First-principles data

4H-silicon carbide, Feᵢ defect, 4H polytype, charge +2, no free-carrier scattering, 1e20 defects/cm³
functional: PBEsol (partly with r²SCAN force constants) + T-matrix and Boltzmann transport
remark: the same calculation in r2SCAN missed its lab check on dopants that give free carriers; the defect's scattering is probably a little low
lattice thermal conductivity at 300 K (perpendicular to c): 216 W/(m K)
lattice thermal conductivity at 300 K (along c): 191 W/(m K)